Calculated properties

Formula & Symmetry & Case & Functional & Remark & Result \\
\hline
Ga7AlAs8 & F-43m, #216 & Ba_Ga center, site 24g of an ordered alloy, 4 As neighbours, ⟨d⟩ = 2.46 Å & G₀W₀@r2SCAN + r2SCAN relaxation energies & not converged with the cell's size; spin-orbit coupling matters here, and is left out; not checked against measurements & transition level above valence band (+1/0) 0.55 eV \\
amorphous GaZnO_x (Ga/Zn = 1/2) & - & Zn atom (bonded to 4 O; 3.45 Å from the defect) at interstitial H (charge +1; as a hydroxyl; nearest metals Ga at 2.5 Å, Zn at 2.6 Å, Zn at 2.7 Å, Ga at 2.8 Å and Zn at 3.0 Å) & LAK on r2SCAN geometries & such values missed their lab check; a learned potential made the glass; includes a lasting rearrangement of the glass & quadrupole coupling C_Q of ⁶⁷Zn -17.0 MHz \\
the aqueous cleavage of the Si-O bond of SiH(CH3)2-OSiH3 (a cluster model of a silylated oxide or low-k film) by H3PO4 & - & 3 further explicit waters, etchant at 1 mol/L, direct path with no adduct & ωB97M-V/C-PCM//B3LYP-D4 & this method missed its lab check & Gibbs energy barrier at 25 °C (largest rise from the reactants or any minimum reached first) 94.7 kJ/mol; log10 of the Eyring rate per bond in s⁻¹ (25 °C, 1 mol/L of etchant) -3.8 \\
MgZn3Se4 & P-43m, #215 & Au_i center, ordered compound, μ_i set to the pure elements & rev-vdW-DF2 with HSE06 band edges & a lower state may be missing; not checked against measurements & formation energy with Fermi level in mid gap 1.90 eV; most stable charge with Fermi level in mid gap 1 e \\
amorphous In-Ga oxide (In:Ga = 2:1) & - & O atom (bonded to 4 In; 3.88 Å from the defect) at an O vacancy (charge 0; the missing O was bonded to 2 In and 1 Ga; nearest metals In at 1.6 Å, Ga at 1.7 Å, In at 2.6 Å, In at 3.3 Å and In at 3.6 Å) & r²SCAN & not checked against measurements; a learned potential made the glass; with the core hole its sign may differ & initial-state O 1s binding-energy shift (relative to its element's mean in the defect-free film) 0.15 eV; initial-state O 1s binding-energy shift (relative to the same atom without the defect) -0.32 eV \\
hydroxylated monoclinic ZrO2(-111), with 4.5 bridging OH per nm² & - & N atom (bonded to N) of intact adsorbed N2O, coverage 0.75 per nm² & PBEsol ΔSCF on r2SCAN+rVV10 geometries & its lab check passed, but had no case like this; less sure, as electrons probably drifted into a level that the hole pulls down & core-level N 1s binding energy (from the vacuum level of the adsorbate-free surface, calibrated to one measured line) 406.77 eV \\
2H-MoS2 & P63/mmc & Re on Mo's site next to Se on S's site, 2H polytype, at the measured lattice, charge -1, atom: Mo with 5 S at 2.38 to 2.44 Å and 1 Se at 2.56 Å, 2.6 Å from the defect & r²SCAN & - & Bader charge of Mo (ground state) 1.19 e; change in the Bader charge of Mo (from the perfect crystal) -0.05 e \\
decomposition of RuCl4* to RuCl3* + Cl* on Ru/Si-terminated RuSi(110) in the CsCl structure type, preloaded with 4.1 I/nm² & - & lateral cell area: 0.97 nm² & optB88-vdW//rev-vdW-DF2 & the same calculation in rev-vdW-DF2 missed its lab check on clean surfaces' barriers; the layer rearranges into a higher form than its reference, and a lower one may exist; an adsorbed state may be short-lived; the saddle has no imaginary mode on a rigid slab & activation barrier from the adsorbed reactant 0.60 eV \\